wurtzite aluminium nitride, point defect N_i, net spin 1 μB at charge -2 and 0 μB at charge -3 by DD-r2SCAN (remark: one charge is never the lowest (negative U); such values missed their lab check) -> emission FWHM at 0 K for hole capture in charge state -3 0.64 eV
diamond cubic Si in Fd-3m, Te on Si's site next to interstitial O, net spin 1 μB at charge +1 and 0 μB at charge 0 by DFT-r2SCAN (remark: depends on the cell's size; such values missed their lab check) -> spectral width of the emission at T = 0 K (e⁻ capture, initial q = +1) 0.03 eV, emission FWHM at 0 K for hole capture in charge state 0 0.04 eV